First-principles data

antipolar orthorhombic (Pbca) Hf0.5Zr0.5O2 with Se on 6.25% of the anion sites, fully relaxed Hf16Zr16O60Se4 supercell, one special quasi-random structure by PBEsol (remark: not checked against measurements; the antipolar phase is strongly distorted) -> shortest pseudocubic lattice parameter 5.108 Å, pseudocubic lattice parameter bpc, with apc ≤ bpc ≤ cpc 5.123 Å, long-axis lattice parameter of the pseudocubic cell 5.304 Å
zinc-doped Hf0.5Zr0.5O2, antipolar orthorhombic phase (Pbca), 3.12% of cation sites doped, 1.56% of oxygen sites vacant as compensation, Zr16Hf15ZnO63 SQS supercell, one configuration, matched to the polar phase's (111) plane at +2% biaxial strain, own lowest-energy orientation by r2SCAN+rVV10 (remark: not checked against measurements) -> shortest pseudocubic lattice parameter 5.068 Å, pseudocubic lattice parameter bpc, with apc ≤ bpc ≤ cpc 5.111 Å, long-axis lattice parameter of the pseudocubic cell 5.289 Å
Hf0.25Zr0.75O2 with the monoclinic P21/c structure, Ga acceptors on 12.5% of the cation sublattice, O-site vacancies (3.12%) providing charge compensation, fully relaxed Zr21Hf7Ga4O62 supercell, one special quasi-random structure by HSE06 (remark: not checked against measurements) -> shortest pseudocubic lattice parameter 5.122 Å, pseudocubic lattice parameter bpc, with apc ≤ bpc ≤ cpc 5.151 Å, long-axis lattice parameter of the pseudocubic cell 5.307 Å
polar orthorhombic (Pca21) ZrO2 with In on 6.25% of the cation sites and compensating vacancies on 1.56% of the O sites, clamped to the polar phase's (001) plane at +2% biaxial strain, in its own lowest orientation, one quasi-random Zr30In2O63 cell by PBEsol (remark: not checked against measurements) -> shortest pseudocubic lattice parameter 4.998 Å, pseudocubic lattice parameter bpc, with apc ≤ bpc ≤ cpc 5.161 Å, long-axis lattice parameter of the pseudocubic cell 5.362 Å
monoclinic (P21/c) HfO2 with C on 1.56% of the anion sites and compensating vacancies on 1.56% of the O sites, stress-free, Hf32CO62 cell by HSE06 (remark: not checked against measurements) -> shortest pseudocubic lattice parameter 5.134 Å, pseudocubic lattice parameter bpc, with apc ≤ bpc ≤ cpc 5.177 Å, long-axis lattice parameter of the pseudocubic cell 5.312 Å
barium-doped Hf0.5Zr0.5O2, antipolar orthorhombic phase (Pbca), 3.12% of cation sites doped, 1.56% of oxygen sites vacant as compensation, Zr16Hf15BaO63 SQS supercell, one configuration, matched to the polar phase's (001) plane at 0% biaxial strain, own lowest-energy orientation by LDA (remark: not checked against measurements) -> shortest pseudocubic lattice parameter 4.999 Å, pseudocubic lattice parameter bpc, with apc ≤ bpc ≤ cpc 5.036 Å, long-axis lattice parameter of the pseudocubic cell 5.217 Å
Hf0.25Zr0.75O2 with the monoclinic P21/c structure, La acceptors on 6.25% of the cation sublattice, O-site vacancies (1.56%) providing charge compensation, fully relaxed Zr23Hf7La2O63 supercell, one special quasi-random structure by HSE06 (remark: not checked against measurements) -> shortest pseudocubic lattice parameter 5.170 Å, pseudocubic lattice parameter bpc, with apc ≤ bpc ≤ cpc 5.234 Å, long-axis lattice parameter of the pseudocubic cell 5.339 Å
yttrium-doped HfO2, antipolar orthorhombic phase (Pbca), 6.25% of cation sites doped, 1.56% of oxygen sites vacant as compensation, Hf30Y2O63 SQS supercell, one configuration, matched to the polar phase's (111) plane at +3% biaxial strain, own lowest-energy orientation by LDA (remark: not checked against measurements) -> shortest pseudocubic lattice parameter 5.070 Å, pseudocubic lattice parameter bpc, with apc ≤ bpc ≤ cpc 5.078 Å, long-axis lattice parameter of the pseudocubic cell 5.234 Å
lutetium-doped Hf0.5Zr0.5O2, antipolar orthorhombic phase (Pbca), 6.25% of cation sites doped, 1.56% of oxygen sites vacant as compensation, Hf15Zr15Lu2O63 SQS supercell, one configuration, matched to the polar phase's (111) plane at +2% biaxial strain, own lowest-energy orientation by r2SCAN+rVV10 (remark: not checked against measurements) -> shortest pseudocubic lattice parameter 5.073 Å, pseudocubic lattice parameter bpc, with apc ≤ bpc ≤ cpc 5.130 Å, long-axis lattice parameter of the pseudocubic cell 5.283 Å
Ti-doped m-Hf0.5Zr0.5O2 (P21/c), 12.5 cat% Ti, Hf14Zr14Ti4O64 SQS supercell, one configuration, matched to the polar phase's (001) plane at -2% biaxial strain, own lowest-energy orientation by PBEsol (remark: not checked against measurements) -> shortest pseudocubic lattice parameter 4.892 Å, pseudocubic lattice parameter bpc, with apc ≤ bpc ≤ cpc 5.121 Å, long-axis lattice parameter of the pseudocubic cell 5.317 Å
scandium-doped HfO2 in the polar Pca2_1 phase, Sc on 12.5% of cation sites with compensating V_O on 3.12% of O sites, Hf28Sc4O62 SQS supercell, one configuration, matched to the polar phase's (001) plane at -2% biaxial strain, own lowest-energy orientation by LDA (remark: not checked against measurements) -> shortest pseudocubic lattice parameter 4.887 Å, pseudocubic lattice parameter bpc, with apc ≤ bpc ≤ cpc 5.051 Å, long-axis lattice parameter of the pseudocubic cell 5.183 Å
antipolar Pbca-HfO2 with 6.25% of the host cations replaced by barium and 6.25% by molybdenum, fully relaxed Hf28Ba2Mo2O64 supercell, one special quasi-random structure by PBEsol (remark: not checked against measurements) -> shortest pseudocubic lattice parameter 5.047 Å, pseudocubic lattice parameter bpc, with apc ≤ bpc ≤ cpc 5.098 Å, long-axis lattice parameter of the pseudocubic cell 5.239 Å